DFT results

[DFT-HSE06] 2H-MoS2 (space group P63/mmc), interstitial Fe: nearest-neighbor Fe-S distance (charge state +2) = 2.44 angstrom, nearest-neighbor Fe-S distance (charge state +1) = 2.17 angstrom, nearest-neighbor Fe-S distance (charge state 0) = 2.17 angstrom
[r2SCAN+rVV10] wurtzite CdS (space group P63mc), Fe on Cd's site: nearest-neighbor Fe-S distance (charge state 0) = 2.35 angstrom, Fe off-site displacement, q = 0 = 0.02 angstrom